* CuGeNO in Pmc21: DFT (r2SCAN) formation energy -0.63 eV atom⁻¹
* tetragonal cesium strontium chloride: DFT (r2SCAN) formation energy -2.64 eV atom⁻¹
* rhombohedral CrF6Pb in No. 166: DFT (PBEsol) formation energy -2.43 eV atom⁻¹
* rhombohedral ordered In0.2Ga0.8N in No. 160: DFT (LDA) (remark: doubtful: it includes the strain energy of another functional's geometry) formation energy -0.61 eV atom⁻¹
* hexagonal GePd2: PET-OMat-S (machine-learned potential) formation energy -0.53 eV atom⁻¹
* LiRhTe2 in P-3m1: DFT (PBEsol) formation energy -0.62 eV atom⁻¹
* trigonal As3HfY2 in No. 164: AM05 formation energy -1.37 eV atom⁻¹
* rhombohedral CoH6Lu in No. 166: GAM formation energy 0.05 eV atom⁻¹
* CdP2 in I4122: PET-OMAD-S (machine-learned potential) formation energy -0.11 eV atom⁻¹
* rhombohedral Ag2LaLi in No. 166: DFT (PBEsol) formation energy -0.21 eV atom⁻¹
* rhombohedral CsAuF6 (cesium hexafluoroaurate) in No. 166: DFT (PBEsol) formation energy -1.58 eV atom⁻¹
* monoclinic AsCoO4 in No. 12: HSE06+D3(BJ) formation energy -1.25 eV atom⁻¹